Relaxed structures from a DFT study of a Ga vacancy near the interface of Al2SiO5 on GaN(0001)

They can include metastable forms and reference structures, such as a clean host or a free molecule. Learned potentials proposed many of the starting structures, and made any amorphous part.

A periodic cell (Al30Ga74H4N75O76Si15, charge -3), relaxed in r2SCAN:
274
Lattice="11.4785 0 0 -0.4415 11.47 0 0.5053 -0.5656 23.5528" pbc="T T T"
N 3.593 0.918 0.013
N 0.474 1.657 0.049
N 10.287 7.842 0.045
N 7.243 8.604 0.019
N 1 10.131 0.025
N 2.699 3.958 0.069
N 8.083 5.548 0.053
N 9.389 10.868 0.064
Ga 8.465 0.719 0.508
Ga 5.388 1.491 0.5
Ga 7.577 3.731 0.548
Ga 3.646 7.529 0.547
Ga 4.514 4.514 0.581
Ga 1.421 5.289 0.632
Ga 9.881 6.001 0.615
Ga 6.702 6.821 0.619
Ga 5.852 9.826 0.562
Ga 2.824 10.551 0.599
Ga 2.252 2.187 0.692
Ga 10.695 2.997 0.658
Ga 0.589 8.326 0.658
Ga 8.94 9.076 0.72
Ga -0.324 11.374 0.725
N 8.479 0.683 2.472
N 5.403 1.441 2.461
N 7.608 3.734 2.492
N 4.518 4.495 2.527
N 3.622 7.558 2.512
N 5.854 9.881 2.503
N 2.763 10.616 2.542
N 2.3 2.187 2.601
N 10.7 2.976 2.588
N 1.431 5.292 2.56
N 9.837 6.037 2.554
N 6.731 6.807 2.553
N 0.568 8.331 2.576
N 8.958 9.095 2.622
N -0.336 11.374 2.631
Ga 6.719 0.182 3.181
Ga 3.653 0.922 3.215
Ga 8.916 2.466 3.187
Ga 5.841 3.228 3.17
Ga 2.76 3.998 3.205
Ga 11.152 4.768 3.232
Ga 8.052 5.523 3.186
Ga 4.955 6.285 3.191
Ga 1.893 7.057 3.242
Ga 7.161 8.59 3.21
Ga 4.089 9.337 3.188
Ga 9.358 10.889 3.24
Ga 0.541 1.698 3.268
Ga 10.281 7.812 3.25
Ga 1.015 10.107 3.256
N 6.729 0.184 5.124
N 8.937 2.457 5.127
N 5.852 3.226 5.093
N 2.74 3.993 5.126
N 8.061 5.511 5.107
N 4.955 6.291 5.107
N 7.162 8.605 5.125
N 4.088 9.359 5.115
N 3.641 0.933 5.155
N 0.55 1.691 5.196
N 11.15 4.757 5.16
N 1.869 7.054 5.153
N 10.274 7.825 5.179
N 1.002 10.113 5.188
N 9.375 10.885 5.169
Ga 11.587 -0.097 5.846
Ga 8.489 0.685 5.805
Ga 5.404 1.47 5.8
Ga 2.331 2.227 5.837
Ga 10.699 2.977 5.802
Ga 7.6 3.742 5.772
Ga 4.522 4.525 5.825
Ga 1.449 5.276 5.812
Ga 9.809 6.03 5.803
Ga 6.706 6.796 5.817
Ga 8.916 9.086 5.821
Ga 5.835 9.857 5.802
Ga 2.78 10.606 5.849
Ga 3.662 7.558 5.853
Ga 0.576 8.324 5.862
N 6.895 6.846 7.645
N 8.508 0.688 7.748
N 5.415 1.435 7.733
N 10.704 2.972 7.746
N 7.619 3.725 7.713
N 4.477 4.347 7.657
N 1.448 5.276 7.748
N 9.869 6.015 7.732
N 3.535 7.685 7.679
N 5.839 9.865 7.743
N 11.574 -0.095 7.8
N 2.284 2.203 7.788
N 0.541 8.353 7.8
N 8.943 9.123 7.756
N 2.756 10.652 7.795
Ga 6.721 0.174 8.35
Ga 5.809 3.288 8.345
Ga 8.027 5.553 8.296
Ga 3.652 0.949 8.394
Ga 0.533 1.692 8.395
Ga 8.934 2.481 8.369
Ga 2.813 4.04 8.379
Ga 11.182 4.762 8.361
Ga 1.963 7.062 8.398
Ga 10.257 7.819 8.358
Ga 7.14 8.531 8.354
Ga 4.079 9.274 8.424
Ga 9.359 10.866 8.425
Ga 1.011 10.124 8.456
N 8.076 5.541 10.236
N 6.715 0.216 10.285
N 8.949 2.49 10.34
N 5.82 3.251 10.308
N 11.177 4.755 10.326
N 10.294 7.81 10.305
N 7.153 8.567 10.311
N 3.639 0.929 10.375
N 0.501 1.688 10.372
N 2.734 3.996 10.366
N 1.893 7.066 10.351
N 4.067 9.312 10.394
N 9.312 10.86 10.411
N 0.981 10.171 10.491
N 4.913 6.267 10.576
Ga 7.585 3.803 10.833
Ga 9.82 6.036 10.838
Ga 6.658 6.756 10.84
Ga 8.441 0.714 10.949
Ga 5.404 1.471 10.921
Ga 2.293 2.212 10.875
Ga 1.456 5.309 10.944
Ga 0.574 8.319 10.93
Ga 5.844 9.861 10.889
Ga 11.489 -0.073 11.035
Ga 10.7 3.007 10.962
Ga 4.508 4.54 10.985
Ga 8.9 9.008 11.006
Ga 3.666 7.513 11.145
Ga 2.825 10.602 11.085
H 9.09 8.728 12.504
O 5.986 10.298 12.624
O 7.579 3.836 12.699
O 9.818 5.678 12.712
O 6.954 6.472 12.683
O 8.339 1.085 12.838
O 5.448 1.813 12.808
O 2.231 2.066 12.757
O 0.862 8.207 12.771
O 11.081 0.366 12.915
O 11.104 3.156 12.899
O 4.115 4.136 12.944
O 1.213 5.465 12.881
O 3.293 10.578 12.883
O 3.517 7.246 12.997
Al 7.102 2.272 13.391
Al 0.612 1.77 13.501
Al 11.168 4.837 13.465
Al 8.21 5.437 13.48
Al 3.864 2.279 13.593
Al 2.139 6.683 13.819
Al 9.5 0.187 13.876
O 8.129 10.107 14.033
Si 6.443 10.073 14.106
Si 0.533 8.856 14.198
Al 6.388 7.054 14.26
Si 4.272 4.778 14.442
Si 2.866 10.859 14.382
O 1.344 10.231 14.455
O 10.496 8.965 14.576
O 3.453 0.959 14.719
O 8.159 7.047 14.679
O 5.977 8.648 14.689
O 5.553 5.627 14.822
O 8.703 4.489 14.894
Al 8.829 8.656 14.865
O 7.099 2.392 15.074
O 2.942 5.514 15.124
O 1.126 7.564 15.108
O 6.461 -0.279 15.167
O 0.761 1.705 15.185
O 4.114 3.274 15.169
O 11.178 5.242 15.261
O 9.711 0.744 15.472
O 3.543 10.303 15.846
Si 9.744 4.759 16.011
Al 0.083 6.752 16.437
O 8.628 9.251 16.448
Al 5.594 -0.38 16.646
Al 1.037 0.794 16.559
Si 6.646 2.433 16.561
Al 3.607 2.363 16.701
O 5.291 1.504 16.849
O 10.084 3.355 16.827
O 1.749 3.501 16.923
Al 2.767 5.02 16.946
O 0.736 10.55 16.88
Al 9.473 1.407 16.992
O 9.697 6.098 16.97
O 6.564 3.884 17.213
O 2.652 0.963 17.319
O 1.455 6.165 17.417
Al 2.639 10.63 17.393
O 7.755 1.608 17.514
O 11.147 8.115 17.464
Al 11.7 3.231 17.659
O 3.885 6.598 17.691
O 6.708 6.772 17.74
O 3.963 3.845 17.767
O 6.517 10.129 17.771
O 11.292 1.384 17.868
Si 8.132 9.707 17.853
Si 0.376 9.409 17.991
Al 8.429 6.731 18.226
O 2.015 9.046 18.2
O 4.191 10.796 18.222
O 9.335 -0.275 18.268
Al 2.402 7.307 18.442
Si 5.313 6.884 18.519
Al 5.521 4.054 18.591
O 8.424 8.439 18.837
O 11.308 4.099 19.111
Al 10.735 0.161 19.245
Al 5.425 10.053 19.217
O 11.229 10.204 19.215
O 8.822 5.301 19.273
O 4.958 8.293 19.266
Al 7.543 1.722 19.373
O 9.169 2.534 19.395
O 5.366 5.565 19.542
O 6.2 2.806 19.629
Si 9.763 4.074 19.636
O 7.068 0.086 19.968
O 2.062 6.95 20.05
O 10.685 0.901 20.899
O 5.351 10.009 21.075
O 1.745 -0.381 21.285
O 7.687 1.985 21.32
O 1.42 2.558 21.292
O 10.133 3.789 21.261
O 2.327 4.719 21.295
O 9.393 7.309 21.277
O 6.361 7.485 21.322
O 2.932 9.04 21.34
O 8.038 9.854 21.317
O 4.612 2.618 21.394
O 0.255 6.003 21.444
O 0.243 8.633 21.434
Si 6.249 2.931 21.508
O 6.71 4.473 21.477
Al 5.677 5.865 21.505
Si 2.434 6.346 21.492
O 4.06 6.673 21.48
Al 4.608 8.428 21.531
Si 6.752 10.798 21.474
Al 9.446 2.131 21.553
Al 0.462 4.224 21.579
Al 7.933 8.136 21.681
Al 0.837 0.982 21.756
Al 3.052 3.199 21.787
Si 10.874 7.305 21.848
Si 1.525 9.583 21.81
H 4.048 0.351 22.546
H 8.553 4.996 22.587
H 9.901 10.229 22.598
N 7.183 -0.341 23.236
N 2.316 6.519 23.348
N 9.476 1.925 23.429
N 6.32 2.686 23.393
N 11.696 4.16 23.5
N 5.479 5.712 23.502
N 4.633 8.731 23.477

A periodic cell (Al30Ga74H4N75O76Si15, charge -2, net moment 1 μB), relaxed in r2SCAN:
274
Lattice="11.4785 0 0 -0.4415 11.47 0 0.5053 -0.5656 23.5528" pbc="T T T"
N 3.599 0.925 0.019
N 10.293 7.847 0.05
N 7.249 8.609 0.028
N 1.007 10.136 0.029
N 0.481 1.663 0.052
N 2.706 3.964 0.075
N 8.088 5.554 0.059
N 9.394 10.873 0.067
Ga 8.47 0.724 0.505
Ga 5.395 1.498 0.5
Ga 7.583 3.737 0.552
Ga 4.52 4.52 0.585
Ga 1.429 5.295 0.636
Ga 9.886 6.007 0.617
Ga 6.707 6.826 0.625
Ga 3.652 7.535 0.551
Ga 5.858 9.832 0.566
Ga 2.829 10.557 0.601
Ga 2.258 2.194 0.694
Ga 10.7 3.002 0.657
Ga 0.596 8.331 0.659
Ga 8.947 9.081 0.722
Ga -0.318 11.379 0.723
N 8.485 0.689 2.474
N 5.409 1.448 2.467
N 7.612 3.741 2.5
N 4.524 4.502 2.535
N 3.63 7.562 2.521
N 5.86 9.885 2.513
N 2.77 10.62 2.548
N 2.307 2.194 2.607
N 10.705 2.981 2.59
N 1.44 5.297 2.569
N 9.841 6.041 2.559
N 6.736 6.812 2.563
N 0.575 8.334 2.581
N 8.962 9.1 2.627
N -0.33 11.379 2.632
Ga 6.725 0.188 3.178
Ga 3.659 0.927 3.211
Ga 8.922 2.471 3.182
Ga 5.845 3.235 3.174
Ga 2.769 4.003 3.209
Ga 11.158 4.772 3.227
Ga 8.056 5.529 3.19
Ga 4.961 6.29 3.197
Ga 1.902 7.063 3.246
Ga 10.288 7.816 3.245
Ga 7.167 8.593 3.213
Ga 4.094 9.339 3.192
Ga 9.364 10.895 3.234
Ga 0.546 1.703 3.263
Ga 1.021 10.112 3.251
N 6.735 0.189 5.126
N 8.942 2.462 5.127
N 5.852 3.235 5.106
N 2.754 3.997 5.14
N 8.065 5.519 5.12
N 4.963 6.296 5.121
N 7.168 8.605 5.137
N 4.09 9.357 5.127
N 3.647 0.937 5.157
N 0.556 1.696 5.196
N 11.158 4.761 5.16
N 1.881 7.061 5.166
N 10.281 7.83 5.179
N 1.007 10.119 5.188
N 9.381 10.891 5.168
Ga 11.592 -0.091 5.838
Ga 8.496 0.69 5.797
Ga 5.409 1.473 5.794
Ga 2.335 2.228 5.829
Ga 10.704 2.981 5.794
Ga 7.606 3.744 5.768
Ga 4.53 4.535 5.841
Ga 1.454 5.279 5.806
Ga 9.82 6.035 5.793
Ga 6.71 6.8 5.83
Ga 8.926 9.094 5.811
Ga 5.841 9.864 5.795
Ga 2.783 10.613 5.84
Ga 3.674 7.558 5.866
Ga 0.58 8.331 5.851
N 8.515 0.692 7.745
N 5.417 1.443 7.733
N 10.71 2.975 7.742
N 7.624 3.727 7.716
N 4.49 4.387 7.695
N 1.452 5.278 7.748
N 9.876 6.022 7.727
N 6.874 6.842 7.677
N 3.564 7.664 7.714
N 5.843 9.874 7.742
N 11.581 -0.092 7.798
N 2.293 2.205 7.788
N 0.551 8.358 7.795
N 8.953 9.126 7.753
N 2.76 10.652 7.794
Ga 6.73 0.183 8.338
Ga 5.817 3.286 8.339
Ga 8.043 5.553 8.278
Ga 10.265 7.823 8.349
Ga 7.152 8.548 8.334
Ga 3.657 0.949 8.391
Ga 0.537 1.696 8.387
Ga 8.943 2.482 8.363
Ga 2.809 4.036 8.369
Ga 11.185 4.762 8.351
Ga 1.952 7.066 8.38
Ga 4.083 9.29 8.41
Ga 9.366 10.872 8.417
Ga 1.014 10.131 8.451
N 8.092 5.536 10.227
N 6.724 0.222 10.274
N 8.956 2.492 10.336
N 5.828 3.253 10.311
N 11.182 4.753 10.318
N 1.893 7.062 10.341
N 10.301 7.813 10.302
N 7.159 8.583 10.298
N 3.645 0.929 10.379
N 0.505 1.69 10.366
N 2.737 4 10.365
N 4.074 9.318 10.389
N 9.319 10.865 10.408
N 0.986 10.173 10.492
N 4.932 6.263 10.686
Ga 7.6 3.796 10.834
Ga 9.839 6.037 10.834
Ga 6.754 6.785 10.816
Ga 8.448 0.718 10.949
Ga 5.413 1.462 10.92
Ga 2.289 2.205 10.873
Ga 1.449 5.305 10.946
Ga 0.573 8.326 10.93
Ga 5.852 9.878 10.885
Ga 11.494 -0.067 11.038
Ga 10.704 3.007 10.964
Ga 4.491 4.451 11.023
Ga 8.915 9.023 10.998
Ga 3.6 7.578 11.136
Ga 2.823 10.61 11.093
H 9.059 8.699 12.49
O 6.877 6.446 12.648
O 5.992 10.331 12.612
O 7.569 3.84 12.695
O 9.803 5.68 12.701
O 8.343 1.092 12.833
O 5.45 1.815 12.801
O 2.233 2.079 12.751
O 0.925 8.19 12.765
O 11.085 0.371 12.912
O 11.102 3.16 12.893
O 4.138 4.146 12.926
O 1.205 5.46 12.872
O 3.555 7.17 12.947
O 3.293 10.495 12.883
Al 7.105 2.271 13.394
Al 0.613 1.777 13.505
Al 11.155 4.839 13.468
Al 8.193 5.438 13.478
Al 3.864 2.249 13.596
Al 2.145 6.675 13.8
Al 9.502 0.192 13.875
O 8.131 10.107 14.018
Si 6.444 10.084 14.095
Al 6.353 7.057 14.242
Si 0.543 8.836 14.191
Si 4.275 4.768 14.442
Si 2.866 10.822 14.379
O 10.493 8.91 14.524
O 1.331 10.221 14.451
O 8.128 7.045 14.614
O 5.952 8.656 14.649
O 3.454 0.921 14.68
O 5.559 5.613 14.816
Al 8.825 8.645 14.841
O 8.718 4.496 14.88
O 7.1 2.402 15.072
O 4.098 3.261 15.147
O 2.951 5.518 15.108
O 1.147 7.555 15.098
O 6.465 -0.275 15.161
O 0.774 1.719 15.186
O 11.185 5.247 15.257
O 9.718 0.748 15.467
O 3.545 10.287 15.844
Si 9.75 4.761 16.01
Al 0.09 6.755 16.434
O 8.618 9.232 16.423
Al 5.602 -0.37 16.646
Al 1.048 0.804 16.56
Si 6.655 2.439 16.563
Al 3.608 2.392 16.729
O 5.292 1.519 16.84
O 10.095 3.36 16.821
O 1.771 3.51 16.933
O 0.749 10.562 16.878
Al 9.48 1.393 16.998
Al 2.78 5.043 16.955
O 9.695 6.11 16.953
O 6.585 3.893 17.21
O 2.668 0.973 17.308
O 1.461 6.178 17.416
O 11.152 8.133 17.437
Al 2.648 10.636 17.393
O 7.759 1.606 17.512
Al 11.71 3.237 17.658
O 3.89 6.608 17.685
O 6.714 6.779 17.727
O 3.988 3.874 17.757
Si 8.139 9.706 17.832
O 6.526 10.137 17.759
O 11.303 1.389 17.866
Si 0.383 9.418 17.985
O 9.354 -0.276 18.238
Al 8.433 6.735 18.224
O 2.021 9.054 18.201
O 4.202 10.808 18.217
Al 2.41 7.319 18.447
Si 5.322 6.895 18.514
Al 5.546 4.073 18.591
O 8.436 8.446 18.823
O 11.315 4.107 19.107
Al 10.741 0.162 19.245
Al 5.438 10.062 19.214
O 11.234 10.204 19.212
O 8.83 5.305 19.265
O 4.967 8.305 19.255
Al 7.546 1.729 19.375
O 9.174 2.538 19.392
O 5.379 5.581 19.54
O 6.204 2.813 19.627
Si 9.77 4.078 19.632
O 7.086 0.087 19.964
O 2.069 6.953 20.051
O 10.688 0.904 20.898
O 5.357 10.018 21.073
O 1.749 -0.376 21.287
O 7.689 1.991 21.32
O 1.425 2.564 21.296
O 10.14 3.794 21.258
O 2.335 4.724 21.3
O 9.397 7.312 21.281
O 6.365 7.496 21.326
O 2.938 9.045 21.343
O 8.047 9.857 21.322
O 4.619 2.619 21.399
O 0.263 6.009 21.449
O 0.249 8.638 21.437
Si 6.253 2.937 21.512
O 6.711 4.48 21.479
Al 5.682 5.875 21.509
Si 2.441 6.351 21.495
O 4.066 6.681 21.484
Al 4.615 8.437 21.538
Si 6.761 10.802 21.474
Al 9.451 2.137 21.553
Al 0.469 4.23 21.583
Al 7.939 8.141 21.689
Al 0.841 0.988 21.756
Al 3.059 3.203 21.79
Si 1.53 9.589 21.812
Si 10.88 7.311 21.851
H 4.054 0.358 22.552
H 8.555 5.002 22.593
H 9.907 10.231 22.602
N 7.189 -0.337 23.239
N 9.481 1.932 23.43
N 6.326 2.693 23.399
N 2.324 6.523 23.354
N 11.702 4.167 23.506
N 5.485 5.718 23.509
N 4.639 8.738 23.484

A periodic cell (Al30Ga74H4N75O76Si15, charge -2, net moment 1 μB), relaxed in r2SCAN:
274
Lattice="11.4785 0 0 -0.4415 11.47 0 0.5053 -0.5656 23.5528" pbc="T T T"
N 3.569 0.938 0.025
N 0.989 10.154 0.036
N 0.442 1.683 0.058
N 2.662 3.987 0.073
N 8.037 5.575 0.09
N 10.271 7.864 0.068
N 7.22 8.621 0.057
N 9.368 10.886 0.074
Ga 8.443 0.735 0.516
Ga 5.366 1.508 0.502
Ga 3.62 7.551 0.527
Ga 10.658 3.032 0.639
Ga 7.535 3.752 0.558
Ga 4.473 4.539 0.591
Ga 1.387 5.322 0.622
Ga 9.851 6.017 0.606
Ga 6.659 6.842 0.636
Ga 5.823 9.845 0.57
Ga 2.815 10.564 0.593
Ga 2.224 2.212 0.682
Ga 0.581 8.343 0.658
Ga 8.922 9.097 0.729
Ga -0.344 11.394 0.716
N 8.46 0.701 2.483
N 5.383 1.466 2.47
N 7.578 3.754 2.509
N 4.492 4.523 2.549
N 3.603 7.577 2.523
N 5.824 9.896 2.529
N 2.277 2.21 2.599
N 10.672 2.998 2.58
N 1.41 5.321 2.574
N 9.807 6.054 2.554
N 6.696 6.823 2.581
N 0.555 8.344 2.589
N 8.936 9.116 2.633
N 2.752 10.63 2.554
N -0.36 11.396 2.626
Ga 6.699 0.205 3.17
Ga 3.632 0.947 3.191
Ga 0.514 1.721 3.247
Ga 8.893 2.487 3.178
Ga 5.813 3.252 3.174
Ga 2.736 4.018 3.197
Ga 11.124 4.787 3.212
Ga 8.026 5.542 3.186
Ga 4.923 6.31 3.213
Ga 10.258 7.826 3.23
Ga 7.142 8.605 3.207
Ga 4.063 9.341 3.208
Ga 0.991 10.132 3.228
Ga 9.339 10.909 3.233
Ga 1.887 7.08 3.261
N 6.713 0.211 5.117
N 3.626 0.962 5.137
N 8.917 2.478 5.124
N 5.827 3.254 5.112
N 2.734 4.009 5.133
N 11.125 4.774 5.146
N 8.042 5.531 5.12
N 7.15 8.614 5.133
N 0.53 1.713 5.185
N 4.932 6.315 5.156
N 1.879 7.084 5.21
N 10.25 7.838 5.165
N 4.057 9.35 5.173
N 0.972 10.143 5.164
N 9.357 10.903 5.169
Ga 11.563 -0.07 5.832
Ga 8.476 0.707 5.792
Ga 5.387 1.488 5.785
Ga 2.306 2.241 5.816
Ga 10.678 2.993 5.786
Ga 7.586 3.758 5.771
Ga 4.506 4.541 5.838
Ga 1.42 5.275 5.776
Ga 9.796 6.048 5.792
Ga 6.701 6.811 5.823
Ga 0.534 8.364 5.806
Ga 8.906 9.106 5.807
Ga 5.837 9.886 5.762
Ga 2.738 10.653 5.792
Ga 3.668 7.554 5.953
N 8.507 0.706 7.738
N 5.397 1.464 7.723
N 10.688 2.98 7.732
N 7.606 3.742 7.716
N 4.46 4.399 7.705
N 1.408 5.265 7.71
N 9.851 6.038 7.729
N 6.84 6.849 7.675
N 0.485 8.409 7.746
N 5.852 9.908 7.699
N 2.696 10.722 7.737
N 11.559 -0.077 7.793
N 2.27 2.228 7.774
N 8.927 9.133 7.753
N 3.515 7.705 7.889
Ga 6.728 0.216 8.331
Ga 8.018 5.565 8.297
Ga 1.754 7.067 8.277
Ga 7.131 8.555 8.331
Ga 4.065 9.493 8.293
Ga 3.638 0.994 8.395
Ga 0.519 1.709 8.391
Ga 8.928 2.493 8.369
Ga 5.808 3.3 8.356
Ga 2.77 4.042 8.379
Ga 11.145 4.755 8.357
Ga 10.231 7.836 8.368
Ga 9.349 10.879 8.421
Ga 0.983 10.154 8.455
Ga 3.741 7.474 10.008
N 8.101 5.532 10.236
N 1.882 7.015 10.239
N 6.737 0.212 10.256
N 8.961 2.484 10.334
N 5.834 3.243 10.307
N 11.181 4.737 10.311
N 10.355 7.805 10.322
N 7.163 8.557 10.283
N 4.104 9.359 10.255
N 3.659 0.913 10.37
N 0.51 1.676 10.36
N 2.726 3.983 10.352
N 9.328 10.841 10.409
N 4.983 6.193 10.535
N 1.006 10.151 10.487
Ga 8.457 0.704 10.944
Ga 5.432 1.45 10.933
Ga 2.298 2.186 10.89
Ga 7.604 3.788 10.852
Ga 9.851 6.027 10.85
Ga 6.763 6.769 10.87
Ga 5.865 9.861 10.855
Ga 11.509 -0.083 11.038
Ga 10.71 2.992 10.981
Ga 4.485 4.438 11.04
Ga 1.451 5.287 10.951
Ga 0.659 8.299 10.965
Ga 8.926 8.997 10.993
Ga 2.848 10.575 11.094
H 8.984 8.564 12.46
O 6.004 10.291 12.58
O 7.604 3.809 12.708
O 9.788 5.656 12.699
O 6.849 6.392 12.673
O 8.382 1.055 12.815
O 5.522 1.759 12.803
O 2.265 2.03 12.754
O 1.134 5.448 12.847
O 1.181 8.16 12.782
O 11.125 0.336 12.897
O 11.11 3.122 12.902
O 4.185 4.043 12.857
O 3.291 10.53 12.886
Al 7.156 2.237 13.412
O 3.765 6.457 13.38
Al 0.649 1.744 13.521
Al 11.109 4.8 13.501
Al 8.185 5.418 13.503
Al 3.933 2.305 13.573
Al 9.539 0.143 13.843
Al 2.116 6.533 13.882
O 8.178 10.048 13.957
Si 6.487 10.03 14.053
Si 0.645 8.804 14.185
Si 4.192 5.013 14.276
Al 6.319 6.995 14.288
O 10.559 8.837 14.361
Si 2.908 10.852 14.401
O 1.395 10.189 14.529
O 8.13 7.017 14.605
O 5.954 8.624 14.614
O 3.571 0.956 14.705
Al 8.892 8.59 14.775
O 8.787 4.504 14.89
O 5.587 5.543 14.908
O 6.562 -0.321 15.127
O 7.308 2.361 15.088
O 4.182 3.302 15.058
O 1.19 7.521 15.115
O 0.835 1.665 15.182
O 2.743 5.266 15.194
O 11.193 5.274 15.278
O 9.743 0.69 15.432
O 3.621 10.309 15.84
Si 9.765 4.816 16.061
Al 0.118 6.776 16.448
O 8.668 9.178 16.365
Al 3.969 2.268 16.495
Si 6.848 2.428 16.57
Al 5.264 11.012 16.616
Al 1.246 1.22 16.748
O 5.528 1.441 16.798
Al 2.533 4.729 16.904
Al 9.524 1.095 17.026
O 10.011 3.511 16.997
O 9.713 6.191 16.98
O 0.851 10.841 17.026
O 1.45 3.299 17.159
O 6.618 3.851 17.237
O 2.921 1.085 17.305
O 11.243 8.271 17.288
O 1.438 6.085 17.449
Al 2.72 10.716 17.388
O 7.903 1.607 17.579
O 3.927 3.782 17.635
O 3.935 6.76 17.679
O 6.715 6.822 17.743
O 6.58 10.079 17.723
Si 8.181 9.624 17.78
Si 0.465 9.526 17.933
O 11.197 1.408 17.997
Al 11.442 3.257 17.967
O 2.074 9.079 18.126
O 9.413 -0.38 18.203
Al 8.418 6.749 18.221
O 4.29 10.801 18.201
Al 2.419 7.306 18.385
Al 5.464 4.053 18.532
Si 5.317 6.932 18.526
O 8.497 8.431 18.818
Al 5.507 10.078 19.22
O 11.259 10.148 19.234
Al 10.744 0.08 19.304
O 8.75 5.38 19.327
Al 7.497 1.743 19.402
O 11.23 4.161 19.433
O 5.053 8.329 19.366
O 5.341 5.564 19.504
O 9.078 2.623 19.594
O 6.126 2.797 19.615
Si 9.619 4.172 19.834
O 7.15 0.049 19.923
O 2.051 6.996 20.012
O 10.625 0.896 20.921
O 5.347 10.076 21.096
O 1.712 -0.346 21.301
O 1.359 2.58 21.289
O 2.296 4.739 21.262
O 9.38 7.319 21.313
O 2.92 9.08 21.338
O 7.565 1.911 21.368
O 4.548 2.601 21.413
O 9.968 3.881 21.443
O 6.362 7.471 21.358
O 8.033 9.854 21.352
Si 6.173 2.92 21.523
Al 0.399 4.258 21.504
O 6.662 4.454 21.474
Al 5.644 5.865 21.491
O 0.272 6.059 21.462
Si 2.395 6.371 21.455
O 4.034 6.69 21.467
Al 4.606 8.452 21.471
O 0.221 8.674 21.464
Si 6.761 10.826 21.489
Al 9.353 2.152 21.558
Al 7.917 8.138 21.721
Al 0.787 1.007 21.767
Al 2.994 3.222 21.785
Si 1.513 9.616 21.813
Si 10.865 7.344 21.87
H 4.03 0.371 22.557
H 8.511 5.015 22.625
H 9.87 10.244 22.609
N 7.171 -0.33 23.263
N 2.3 6.54 23.344
N 9.427 1.941 23.439
N 6.271 2.709 23.419
N 11.67 4.191 23.486
N 5.448 5.725 23.509
N 4.617 8.749 23.467
